DFT results

Compound & Case & Method & Remark & Result \\
\hline
beta-silicon nitride & Si-on-N antisite paired with a H interstitial defect, charge +1, spin 1/2, on the N site with 3 Si at a mean 1.74 Å, about Cs symmetry, nucleus: N with 3 Si at 1.75 to 1.77 Å, 2.57 Å from the atom with the most spin, mean of 2 alike & r²SCAN on HSE06 geometries & this charge is never the stable one & ¹⁴N nuclear quadrupole coupling constant -1.82 MHz; local spin population from Voronoi analysis 0.125 electrons \\
cubic yttrium oxide & Er-on-Y substitution, 24d site, 6-fold O coordination, mean distance 2.28 Å & DD-RSH-CAM & this charge state isn't settled & distance between Er and its nearest neighbor O in the +2 charge state 2.21 Å; displacement of Er from the lattice site in charge state +2 0.21 Å; distance between Er and its nearest neighbor O in the 0 charge state 2.27 Å; displacement of Er from the lattice site in charge state 0 0.00 Å; distance between Er and its nearest neighbor O in the -1 charge state 2.25 Å; displacement of Er from the lattice site in charge state -1 0.13 Å \\
monoclinic (P21/c) ZrO2 with Nb on 6.25% of the cation sites and N on 3.12% of the anion sites & stress-free, one quasi-random Zr30Nb2O62N2 cell & r²SCAN+rVV10 & - & mass density 5.858 g/cc; effective frequency of the polar lattice vibrations 349 cm-1 \\
isolated S⁰–Ti⁰ atom pair & lowest state found, referenced to the free atoms & scalar-relativistic r²SCAN & not checked against measurements & E$_{int}$ at R = 0.45 Å 1040.9 eV; E$_{int}$ at R = 0.5 Å 780.2 eV; E$_{int}$ at R = 0.6 Å 467.0 eV; E$_{int}$ at R = 0.7 Å 298.2 eV \\
HfCl$_{4}$ on GaN(0001) terminated by a 3:1 mix of NH$_{2}$ and NH$_{3}$ on the top Ga atoms & adsorbed without dissociation, 0.95/nm² & HSE06-D3//r²SCAN+rVV10 & not checked against measurements; the slab has an unscreened polarization field & adsorption energy, defined as E(adsorbate/surface) − E(surface) − E(free adsorbate) -1.95 eV \\
tetragonal rutile tin dioxide & Ta interstitial defect & r²SCAN with HSE06 band edges & a lower state may be missing; an unsure finite-size correction & E$_{ZPL}$ (hole capture, initial charge +3) 1.94 eV; reorganization energy for hole capture by the q = +3 defect 0.79 eV; mean phonon energy E$_{ph}$ for capture of a hole by the +3 charge state 58 meV; lower-bound estimate of the Huang–Rhys parameter S for hole trapping in charge state +3 13.6; classical energy barrier for hole capture by multiphonon emission at charge +3 0.42 eV; spectral width of the emission at T = 300 K (h⁺ capture, initial q = +3) 0.56 eV \\
Si(100)-(2×1), with one H on each dimer atom & acetic acid adsorbed, 1.18 nm² cell & r²SCAN+rVV10 & not checked against measurements & ΔE$_{ads}$ for the molecularly adsorbed state (negative = stable) -0.36 eV \\
gas-phase reaction Sn(vinyl)Cl3 → SnCl3 + vinyl & - & a collision-limit estimate on CCSD(T)//PBE0-D3(BJ) & not checked against measurements & upper bound on log10(k∞/s⁻¹) at 200 °C -15.6; upper bound on log10(k∞/s⁻¹) at 300 °C -9.6; upper bound on log10(k∞/s⁻¹) at 400 °C -5.3 \\
dissociation of adsorbed Al(N(CH$_{3}$)$_{2}$)(Cp) into adsorbed Al(Cp) and N(CH$_{3}$)$_{2}$ fragments on the Al/Ir-terminated IrAl(110) surface & - & harmonic transition-state theory on RPBE//rev-vdW-DF2 & the barrier may be far too high, as the path may not begin at the reactant's lowest pose & 200 °C forward rate constant, log10(k/s⁻¹) 3.0; 300 °C forward rate constant, log10(k/s⁻¹) 4.9; 400 °C forward rate constant, log10(k/s⁻¹) 6.2; log10 of the reverse rate constant in s⁻¹ at 300 °C, per site at unit coverages 5.8 \\
SiO$_{2}$(101) (α-cristobalite, 4.9 single SiOH/nm²) & reaction C3H9OSi* + H* → C3H10OSi at a full inhibitor layer of (dimethylamino)trimethylsilane (bound by SiMe3(NMe2) + H* → SiC3H9* + C2H7N; 2.5 per nm²), slab cell with a surface area of 1.63 nm² & transition-state theory on r²SCAN+rVV10 & this method missed its lab check on layers' densities and losses; no saddle was found & log10 of the site-normalised net rate (s⁻¹) at 150 °C, parallel reactions not considered -43.0; log10 of the site-normalised net rate (s⁻¹) at 250 °C, parallel reactions not considered -31.3; log10 of the site-normalised net rate (s⁻¹) at 350 °C, parallel reactions not considered -23.3; log10 of the site-normalised net rate (s⁻¹) at 450 °C, parallel reactions not considered -17.6 \\
Cu in place of one Al atom 2.4 Å below the Al(111) surface & - & RPBE on rescaled rev-vdW-DF2 geometries & the same calculation in rev-vdW-DF2 missed its lab check on pure metals & reaction energy ΔE for host + Cu(s) → Cu-substituted host + Al(s) -0.10 eV; E$_{segr}$ from a like site at 4.7 Å depth to this site (negative if exothermic) 0.01 eV \\
a-In–Ga–Zn–O with cation ratio In:Ga:Zn = 5:1:3 & Zn atom (bonded to 5 O; 3.91 Å from the defect) at an O vacancy holding one H (charge +1; as H on metal; the missing O was bonded to 2 In and 2 Zn; nearest metals Zn at 1.7 Å, In at 2.5 Å, In at 2.7 Å, Zn at 2.8 Å and Ga at 3.1 Å) & DFT-r2SCAN & not checked against measurements; a learned potential made the glass; includes a lasting rearrangement of the glass; without the cell's charged background, about 0.2 eV higher per unit of positive charge; with the core hole its sign may differ & initial-state Zn 1s core-level binding energy shift relative to the Zn average in the defect-free film -0.06 eV; change in the atom's initial-state Zn 1s binding energy on introducing the defect 0.26 eV \\
Cu3Au-type Zr$_{3}$In & after r2SCAN structural relaxation & DFT-HSE06 & - & specific Sharvin conductance, (001) plane 0.505 ×10¹⁵ S/m²; specific Sharvin conductance, (110) plane 0.507 ×10¹⁵ S/m²; specific Sharvin conductance, (111) plane 0.491 ×10¹⁵ S/m² \\
clean (0001) surface of ruthenium & band of the skeletal bend at N bonded to two C and two Ru (mixed with the antisymmetric Ru-N stretch of N bonded to two C and two Ru; one mode per cell) at the reacting site after the step Hf(NMe2)4 → Hf(NMe2)3* + NMe2*, A$_{cell}$ = 1.0 nm² & rev-vdW-DF2 & not checked against measurements; the product may have lower forms & infrared band strength per cell for out-of-plane polarisation 0.1 km/mol \\
SiF* dissociation to F* and Si* on the W(110) surface & - & r²SCAN+rVV10//rev-vdW-DF2 & not checked against measurements & energy change of the surface reaction, each species adsorbed on its own 0.31 eV \\
t-HfO$_{2}$ (110) slab in vacuum (P42/nmc, 6 cation layers) & hkl in the 3.6 × 3.6 × 5.2 Å cell setting, O → 2 F substitution at a coverage of 2 per 26 Å² on each surface & r²SCAN+rVV10 & the same calculation in HSE06 missed its lab check; it may have no barrier to the lower form; only metastable; the k-mesh can miss a band edge & ionisation potential from the bulk valence band maximum averaged over the two faces 8.29 eV \\
the reaction OSiO* → SiO* + O* on Si-terminated CoSi2(111) & - & optB88-vdW//rev-vdW-DF2 & not checked against measurements & energy change of the surface reaction, each species adsorbed on its own 1.16 eV \\
gas-phase reaction BH2(NEtMe) → BH3 + MeN=CHMe & - & CCSD(T)//PBE0-D3(BJ) & not checked against measurements & reaction enthalpy at 298 K 235.5 kJ mol⁻¹ \\
elementary step Ni(PF$_{3}$)$_{2}$* → Ni(PF$_{3}$)* + PF$_{3}$* on NiSi(111) with mixed Ni/Si termination & - & r²SCAN+rVV10//rev-vdW-DF2 & the same calculation in rev-vdW-DF2 missed its lab check & forward barrier E$_{a}$,fwd, referenced to the adsorbed reactant 0.61 eV \\
clean Si0.25Ge0.75(001)-2×1 & band of the Si-H stretch of SiH bonded to two Ge and Si (one mode per cell) at the reacting site after the step GeH4(g) → GeH3* + H* (at the two atoms of one dimer (bare Si and bare Si)), 2.5 nm² cell & rev-vdW-DF2 & the product may have lower forms & wave number (harmonic) 2065 cm-1 \\
non-crystalline In-Ga oxide of metal composition In:Ga = 1:2 & In atom (neighbours O at 2.19, 2.21, 2.23, 2.28 and 2.30 Å; H at 1.87 Å; nearest metal Ga at 3.14 Å; 1.87 Å from the defect) at interstitial H (charge -1; as H on metal; nearest metals In at 1.9 Å, In at 1.9 Å, Ga at 2.7 Å, Ga at 2.8 Å and Ga at 3.3 Å) & LAK ΔSCF on r²SCAN geometries & not checked against measurements; a learned potential made the glass; usually not the lowest form at this charge; without the cell's charged background, about 0.2 eV higher per unit of positive charge & In 3d chemical shift in binding energy, referenced to the average of all In sites in the defect-free film 0.31 eV \\
gas-phase reaction Hf(OEt)4 → Hf(OEt)3 + OEt & - & a collision-limit estimate on CCSD(T)//PBE0-D3(BJ) & not checked against measurements & upper bound on log10(k∞/s⁻¹) at 200 °C -35.3; upper bound on log10(k∞/s⁻¹) at 300 °C -25.6; upper bound on log10(k∞/s⁻¹) at 400 °C -18.8 \\
a-In–Ga–Zn–O with cation ratio In:Ga:Zn = 2:1:1 & O atom (bonded to 1 In, 1 Ga and 1 Zn at 1.82 to 2.10 Å), quenched structure 5, no defects & HSE06 on r²SCAN geometries & such values missed their lab check; a learned potential made the glass & ¹⁷O QCC (C_Q) 3.87 MHz \\
clean wurtzite ZnO(10$\bar{1}$0) surface & reaction Zn* + 2 HCl(g) + CO(g) → Zn vacancy holding 2 H + ZnCl2(CO)(g) at a top Zn atom (originally bonded to 3 O), A = 1.34 nm² per surface cell & ωB97M-V//r²SCAN+rVV10 & not checked against measurements & energy of the overall reaction per atom removed -1.38 eV \\